{"formula": "rhombohedral Al9NiPt5", "sg": "R3, #146", "xc": "EAM (force field)", "V/N [Å^3/atom]": 16}
{"formula": "CoPtGe4", "sg": "R-3m", "xc": "PBEsol", "lowest optical phonon frequency at Γ (imaginary shown as negative) [cm⁻¹]": 62.24}